When neutral antisite molybdenum on the zirconium sublattice (site 2 of 2) in Mo2TiZr3N6 in #2 (vs. pure elements, 36 atoms/cell) is calculated with DFT (r2SCAN), the ΔEf is 2.56 eV.
We ran DFT (r2SCAN) on Cu5Pd3Sn3 in Cm and found that its D_calc is 9.955 g/cm^3, its mean nearest-neighbour (NN) spacing is 2.703 Å, its cell parameter a is 8.880 Å, its b is 3.818 Å, its c-axis lattice parameter is 10.05 Å and its conventional-cell β is 103.6 degrees.
When the (010) surface of Ca2Pt2In in C2/c (8.5 Å film) is calculated with HISS (remark: doubtful: it includes the strain energy of another functional's geometry), the specific surface energy is 0.96 J/m2.
We ran DFT-PBEsol on a neutral interstitial hydrogen atom in TiScBa2O6 in #225 (calculated in a cell of 30 atoms) and found that its DOS within ~0.4 eV of EF is 0.540 states/eV per atom, its degree of spin polarisation around EF is -17.95 %, its total spin moment ms of the cell is 1.324 μ_B and its largest local magnetic moment (spin contribution) is 0.112 μ_B.
We ran hybrid DFT (HSE06) on GeSi3 in #115 and found that its computed band gap is 1.03 eV.
We ran DD-PBE0 on SrKBr3 in #63 and found that its computed widest gap in the density of states around EF is 7.190 eV and its computed energy gap between occupied and unoccupied states is 7.190 eV.
When CoPrGe3 in #107 is calculated with HSEsol, the computed band gap is 0.00 eV.
When Li6AsSb in #187 is calculated with BLYP, the computed minimum direct band gap is 1.772 eV.